Calculated properties

Task: estimate the r²SCAN ΔSCF result for an O atom (neighbours Ga at 1.85 Å (which has 5 O), Ga at 1.89 Å (5 O), Zn at 1.92 Å (5 O); 3.03 Å from the defect) at an O vacancy holding two H (charge 0; as two H on metals; the missing O was bonded to 1 Ga and 2 Zn; nearest metals Zn at 1.5 Å, Zn at 2.7 Å, Zn at 2.8 Å, Zn at 3.5 Å and Ga at 3.5 Å) in amorphous InGaZnO4 (a-InGaZnO4) (remark: not checked against measurements; a learned potential made the glass; the structure isn't a minimum in HSE06; includes a lasting rearrangement of the glass).
Answer: oxygen 1s core-level binding energy minus its mean value in the film without defects -0.29 eV